{"formula": "gaseous In(NEtMe)2", "case": "name: bis(ethylmethylamido)indium", "xc": "ωB97X-D3(BJ)", "center–ligand internuclear distance R(In–N) [Å]": 2.072, "∠N–In–N [degrees]": 106}
{"formula": "gaseous In(NCO)2", "case": "name: bis(isocyanato)indium", "xc": "ωB97X-D3(BJ)", "center–ligand internuclear distance R(In–N) [Å]": 2.046, "∠N–In–N [degrees]": 112}
{"formula": "gaseous In(NH2)", "xc": "PBE0-D3(BJ)", "coordination bond length In-N, central atom to ligand [Å]": 2.075, "central In atomic charge from intrinsic atomic orbitals [e]": 0.44, "q(In) of the central atom from Bader analysis [e]": 0.62}
{"formula": "gaseous In(NH2)3⁻", "case": "doublet, anion of: triamidoindium", "xc": "ωB97X-D3(BJ)", "center–ligand internuclear distance R(In–N) [Å]": 2.135, "∠N–In–N [degrees]": 106}
{"formula": "the second transition state in the aqueous cleavage of the In-N bond of In(OH)F(H2O)-NHIn(OH)2(H2O) (a cluster model of InN) by HF2⁻", "case": "3 further explicit waters, etchant at 1 mol/L, a path on which the metal first binds the new group; at this point: In-F forms", "xc": "B3LYP-D4/C-PCM", "length of the In–N bond to the leaving group [Å]": 2.198, "modulus of the imaginary frequency ω_i [1/cm]": 71, "length of the forming In–F bond [Å]": 2.973, "attack angle relative to the bond to the leaving group [degrees]": 74}
{"formula": "first transition state in the aqueous cleavage of the In-N bond of [In(OH)3-NH2]⁻ (a cluster model of InN in an alkali) by F⁻", "case": "3 further explicit waters, etchant at 1 mol/L, a path on which the metal first binds the new group; at this point: In-F forms", "xc": "B3LYP-D4/C-PCM", "remark": "continuum solvation is poor at so high a charge", "length of the In–N bond to the leaving group [Å]": 2.290, "modulus of the imaginary frequency ω_i [1/cm]": 90, "length of the forming In–F bond [Å]": 2.854, "attack angle relative to the bond to the leaving group [degrees]": 65}
{"formula": "gaseous In(NMe2)3", "xc": "PBE0-D3(BJ)", "coordination bond length In-N, central atom to ligand [Å]": 2.021, "central In atomic charge from intrinsic atomic orbitals [e]": 1.05, "q(In) of the central atom from Bader analysis [e]": 1.61}
{"formula": "gaseous In(guan)3", "case": "guan: N,N'-diisopropyl-2-dimethylamidoguanidinato", "xc": "PBE0-D3(BJ)", "coordination bond length In-N, central atom to ligand [Å]": 2.263, "central In atomic charge from intrinsic atomic orbitals [e]": 1.02, "q(In) of the central atom from Bader analysis [e]": 1.81}